DFT results

Compound, Space group, Case, Method, Result
A15 V₃Al, -, -, optB88-vdW, average DOS within approximately ±0.4 eV of the Fermi level 1.509 states/eV per atom
Ti3TaMn2, -, "(101) film, about 11 Å thick (on the ordered crystal's own axes)", DFT (PBEsol), average DOS within approximately ±0.2 eV of the Fermi level 1.012 states/eV per atom; near-EF spin polarization -6.95 %; highest spin magnetic moment among all atomic sites 2.946 μ_B
Sc3Pd2, P4/mbm, -, HSE12, average DOS within approximately ±0.2 eV of the Fermi level 0.426 states/eV per atom
As4 Au1 La2 Pd3, "P4̄m2, #115", "Oᵢ⁰, calculated in a cell of 30 atoms", HSE12s, average DOS within approximately ±0.4 eV of the Fermi level 0.264 states/eV per atom
Bi1 Hf2 Sb1 Ti2, "I4mm, #107", "(1 0 0) surface, film thickness 7.9 Å", HSE06 hybrid DFT, electron work function 3.98 eV
In1 Sn3, "P6₃/mmc, #194", "(0001) surface, film thickness 5.5 Å", PET-OMAD-S (machine-learned potential), surface formation energy 0.32 J/m2
Mo3 Nb1 S1 Se7, "P3m1, #156", "Cuᵢ⁰, calculated in a cell of 36 atoms", rev-vdW-DF2, average DOS within approximately ±0.4 eV of the Fermi level 0.278 states/eV per atom
Ga2 Hg1 S2 Se2, "C2, #5", "In_Hg, 1 in every 5 substituted", HSE06 hybrid DFT, theoretical widest DOS gap near the Fermi level EF 1.997 eV; theoretical occupied-unoccupied gap 0.000 eV